- acid hydrolysis of the Si–O bond in the SiO2 cluster model Si(OSiH3)2F-OSiH3 by aqueous H3O⁺, 3 further explicit waters, etchant at 1 mol/L, associative path: DLPNO-CCSD(T)/CBS//B3LYP-D4 plus ωB97M-V/SMD solvation (remark: this method missed its lab check; probably too high, as the hydronium must stay beside the bond) reactant-complex free energy at 25 °C, referenced to the free reactants 44.6 kJ mol⁻¹, activation free energy from the separated reactants to the first transition state (Si–O bond formation) at 25 °C 85.9 kJ mol⁻¹, ΔG(separated reactants → intermediate adduct) at 25 °C 84.9 kJ mol⁻¹, Gibbs free energy of TS2 (Si–O bond cleavage with 2 H transfers) relative to the separated reactants at 25 °C 113.1 kJ mol⁻¹, Gibbs free energy of the product complex relative to the separated reactants at 25 °C 62.5 kJ mol⁻¹
- diamond-cubic Ge [Fd-3m], Te on Ge's site, charge +2, no free-carrier scattering, 1e20 defects/cm³, 300 K, relaxation-time approximation: PBEsol (partly with r2SCAN force constants) + T-matrix and Boltzmann transport (remark: the same calculation in r2SCAN missed its lab check on dopants that give free carriers; from a small supercell, whose images affect the defect strongly; the host's gap nearly or wholly closes in this functional) 50% accumulation frequency of the lattice thermal conductivity 1.0 THz, MFP at the 50% point of the phonon thermal conductivity accumulation function 700 nm
- bare WC(0001), ending in W, reaction Ru(EtCp)2 → C14H17Ru* + H* (by C-H scission; Ru(EtCp)2 = bis(ethylcyclopentadienyl)ruthenium) at a full inhibitor layer of aniline (bound by aniline → C6H6N* + ½ H2; 3.4 per nm²), less one molecule per cell,, 0.88 nm² cell, gas at 10 Pa: transition-state theory on rev-vdW-DF2//r2SCAN+rVV10 (remark: not checked against measurements; assumes that the H is carried off; crowded by its periodic images; with estimated vibrations) log10(net TOF / s⁻¹) at 150 °C, without competing reactions 4.2, log10(net TOF / s⁻¹) at 250 °C, without competing reactions 4.1, log10(net TOF / s⁻¹) at 350 °C, without competing reactions 4.1
- rutile germanium dioxide [#136], point defect Cl_i: r2SCAN with HSE06 band edges (remark: a lower state may be missing; a charge may not be stable; the host's gap may be too narrow) E(2+/+) - E_VBM 1.23 eV, E_CBM - E(2+/+) 2.53 eV
- splitting of a free AlCl3(NH3) molecule into neutral AlCl2(NH3) and Cl fragments: r2SCAN-D4//ωB97X-D3(BJ) (remark: not checked against measurements) bond dissociation energy at 0 K 5.25 eV
- one He atom on free-standing monolayer 1H-MoS2 with two S vacancies, one in each face and as close as they can be, in its physisorption well: HSE06-D3(BJ) on r2SCAN+rVV10 geometries calculated band gap at Γ for a periodic sheet of 79 atoms 1.68 eV
- clean Si(001)-(2×1) whose top two atomic layers are Ge, reaction Si2H6(g) → Si2H5* + H* (dissociative adsorption) at the two atoms of one dimer (bare Ge and bare Ge), 2.36 nm² cell: r2SCAN+rVV10 (remark: not checked against measurements) reactant adsorption energy (negative if bound) -0.56 eV, energy of the product relative to the separated reactants -1.78 eV
- gas-phase dissociative ionization e⁻ + Sn(iPr)(NMe2)3 → Sn(iPr)(NMe2)2 + NMe2⁺ + 2 e⁻: PBE0-D3(BJ)//ωB97X-D3(BJ) (remark: not checked against measurements; a ground state's spin is unsure; the ion is taken intact, though it has a lower isomer) 0 K thermochemical threshold energy 11.01 eV
- polar orthorhombic (Pca21) HfO2 with Sc on 6.25% of the cation sites and compensating vacancies on 1.56% of the O sites, (001) film at 0% biaxial strain, one quasi-random Hf30Sc2O63 cell: r2SCAN+rVV10 (remark: not checked against measurements) cell parameter a 5.224 Å, unit-cell edge b 5.019 Å, lattice constant c 5.055 Å
- breakdown of AlH(CH3)Cl already adsorbed on Al-terminated θ-CuAl2(001) into co-products AlHCl* and CH3*: rev-vdW-DF2 (remark: this method missed its lab check) activation energy from the adsorbed reactant 0.57 eV, transition-state energy relative to the gas-phase reactant -1.18 eV
- clean MgO(100) slab, surface Mg atom (bonded to 5 O, and to C of the adsorbate; level with the adsorbate-free surface's top heavy atom) beside intact adsorbed AlMe3, coverage 0.71 per nm²: r2SCAN on r2SCAN+rVV10 geometries net Bader charge of the magnesium atom in the ground state 1.68 e, Bader charge on Mg in the core-hole state, including the charge of the hole 2.26 e
- gaseous Rh(CO)(PH3), name: carbonyl(phosphine)rhodium: binary-encounter-Bethe (BEB) theory on Hartree-Fock orbitals with an ωB97M-V threshold (remark: not checked against measurements; Hartree-Fock's electronic state may differ from DFT's) total electron-impact ionization cross section Q_ion(8 eV) 0.0859 Å², total electron-impact ionization cross section Q_ion(10 eV) 0.503 Å², total electron-impact ionization cross section Q_ion(12 eV) 1.25 Å², total electron-impact ionization cross section Q_ion(15 eV) 2.68 Å², total electron-impact ionization cross section Q_ion(20 eV) 5.38 Å², total electron-impact ionization cross section Q_ion(30 eV) 9.29 Å²
- hydroxylated (0001) surface of α-Al2O3 with a bridging OH density of 15.3 nm⁻², C atom (in C2H6AlO3; bonded to 3 H and O) of the adsorbed product of the step O-AlMe2* + O3 → O-AlMe(OOOMe)* (earlier: AlMe3 monomer binds at O-H and loses Me as CH4), coverage 0.73 per nm²: r2SCAN+rVV10 (remark: the product may have lower forms) carbon–hydrogen bond length 1.09 Å, carbon–oxygen bond length 1.42 Å, height relative to the topmost heavy atom of the surface before adsorption 3.2 Å
- zincite (zinc oxide), (Sn_Zn–Va_Zn) defect complex, charge +2, spin 1, about Cs symmetry, nucleus: Zn with 4 O at 1.94 to 2.02 Å, 2.02 Å from the atom with the most spin, mean of 2 alike: r2SCAN on HSE06 geometries ⁶⁷Zn quadrupolar coupling constant C_Q 12.5 MHz, net spin within the atom's Voronoi cell 0.015 electrons
- wurtzite-phase Al0.75Sc0.25N (0001) layer between two grounded Zr-terminated ZrN (111) contacts, 8 cation planes thick, ordered alloy with zigzag chains of the rarer cation, rock-salt ZrN strained to fit the film, abrupt single-domain model, planes counted from the interface that the polarization points away from: r2SCAN+rVV10 (remark: not checked against measurements) N(E_F) in cation plane 1 0.087 per eV per cation, N(E_F) in cation plane 2 0.012 per eV per cation, N(E_F) in cation plane 3 0.0021 per eV per cation, N(E_F) in cation plane 4 0.00026 per eV per cation, N(E_F) in cation plane 5 0.00016 per eV per cation, N(E_F) in cation plane 6 0.00093 per eV per cation
- β-silicon nitride [#176], point defect Ir_i, net spin 2 μB at charge +1 and 1 μB at charge 0: r²SCAN (remark: such energies were too low in their lab check) vertical emission energy for radiative electron capture at charge state +1 1.41 eV, vertical photoionization energy for electron emission from charge state 0 4.07 eV, E_em for hole capture at q = 0 (vertical, if radiative) 0.92 eV, vertical hole photoionization energy of the defect in charge state +1 3.58 eV
- a free-standing (110) film of 8 cation layers cut from polar orthorhombic (Pca21) HfO2, polar axis c, with 3 × (O replaced by NH) on each face per 36 Å² cell: one-shot HSE06 on r2SCAN+rVV10 orbitals and geometries (remark: this method missed its lab check; sensitive to the arrangement of H; the k-mesh can miss a band edge) average bulk-referenced IP of the two surfaces 6.91 eV
- α-cristobalite SiO2(101) surface with 4.9 single silanol groups per nm², O atom (in C2H6AlO; bonded to H and Al; accepting an H bond from O) of the adsorbed product of the step O-AlEt2* + H2O → O-AlEt(OH)* + C2H6 (earlier: AlEt3 monomer binds at O-H and loses Et as C2H6), coverage 0.61 per nm²: r2SCAN+rVV10 (remark: the product may have lower forms) oxygen–hydrogen bond length 0.96 Å, oxygen–aluminum bond length 1.74 Å, H···acceptor distance of the hydrogen bond accepted from O 1.64 Å, height relative to the topmost heavy atom of the surface before adsorption 1.2 Å
- rutile TiO2 with 2 Ti replaced by Ga and 1 oxygen vacancy in a supercell of 12 formula units, lowest arrangement found, stress-free, space group Pmm2, the ideal rutile cell's axes a ≤ b: GGA-PBEsol (remark: not checked against measurements; its symmetry isn't settled) lattice parameter along the a axis 4.594 Å, cell parameter along the b axis 4.594 Å, lattice parameter c 2.950 Å, formula unit volume V_fu 31.12 Å3, largest departure of a unit-cell angle from 90° 1.4 °
- H2S on H-terminated diamond(100)-(2×1), one H per dimer atom, coverage 0.99 per nm², intact: r2SCAN+rVV10 E_def(surface) 0.00 eV, energy cost of distorting the adsorbate from its free geometry to its adsorbed geometry 0.00 eV, adsorbate-surface interaction energy E_int at the adsorbed geometry -0.16 eV, nonlocal vdW term of the adsorption energy -0.11 eV, adsorption-induced change in zero-point energy 0.02 eV, highest harmonic vibrational frequency of the adsorbate 2702 1/cm
- the aqueous cleavage of the Si-N bond of Si(SiH3)(NH2)2-NHSiH3 (a cluster model of silicon-rich nitride) by water (helped by H3PO4), 3 further explicit waters, etchant at 1 mol/L, associative path: ωB97M-V/SMD//B3LYP-D4 (remark: this method missed its lab check) electronic energy of the reactant complex relative to the isolated reactants -72.5 kJ mol⁻¹, relative electronic energy of TS1 (Si–O bond forming, separated reactants = 0) -52.6 kJ mol⁻¹, electronic energy of formation of the first intermediate (adduct) from the isolated reactants -81.6 kJ mol⁻¹, electronic energy ΔE of the second TS (transfer of 2 H) measured from the separated reactants -69.8 kJ mol⁻¹, electronic energy of the second intermediate (adduct) relative to the isolated reactants -132.2 kJ mol⁻¹, third-step (H transfer) transition-state electronic energy relative to the reactants at infinite separation -90.8 kJ mol⁻¹
- α-germanium telluride [#160], point defect Pb_Ge: HSE (remark: this method missed its lab check) only stable charge state 0.00 e
- SiH4 adsorbed on the (110) facet of Mo3Si with Si as the terminating layer: RPBE//rev-vdW-DF2 (remark: the same calculation in rev-vdW-DF2 missed its lab check on binding energies) Gibbs free energy change on adsorption (harmonic) at 200 °C and 10 Pa 0.36 eV, Gibbs free energy change on adsorption (harmonic) at 300 °C and 10 Pa 0.60 eV, Gibbs free energy change on adsorption (harmonic) at 400 °C and 10 Pa 0.85 eV
- As on Ga's site with added H near the interface of Al2O3 on As-terminated In0.5Ga0.5As(001), 8.3 Å into the In0.5Ga0.5As from interface 1, the upper As-terminated (001) face of In0.5Ga0.5As against Al2O3: r²SCAN (remark: one site in one model; one charge is only metastable; the same calculation in HSE06 missed its lab check) E(0/-1) − E_V, with E_V of In0.5Ga0.5As 0.40 eV